Calculated properties

MgSn2O5 in Cmcm (+2% uniaxial strain along [010]) was studied in rigid-ion Morse (force field), where its E_strained − E_unstrained equals 3.187 meV/atom and its applied uniaxial stress (σ > 0 for tension) equals 3.934 GPa.

Within CHGNet 0.3.0 (machine-learned potential), rock-salt SrO (under uniaxial strain of +2% in the [001] direction) is found to have an E_strained − E_unstrained of 2.033 meV/atom and an applied uniaxial stress (σ > 0 for tension) of 1.966 GPa.